Computed values

Compound & System & Theory & Remark & Result \\
\hline
bare rutile SnO$_2$(110) & ordered monolayer of the carboxylic acid C19H38O2 (R-COOH → RCOO* + H*, R = octadecyl, H* on a surface anion), 3.11 molecules/nm², 2 per cell & BEEF-vdW on rev-vdW-DF2 geometries & this kind of calculation missed its lab check; sensitive to the slab's thickness; such changes were mostly too negative & Φ$_{coated}$ − Φ$_{uncoated}$ (step in E$_{vac}$ at zero band bending) -1.66 eV \\
unmodified rhodium (111) & ordered monolayer of the alcohol C12H26O (R-OH → RO* + ½ H2, R = dodecyl), 5.36 molecules/nm², 1 per cell & BEEF-vdW on rev-vdW-DF2 geometries & this kind of calculation missed its lab check; such changes were mostly too negative & coating-induced work function change -1.46 eV \\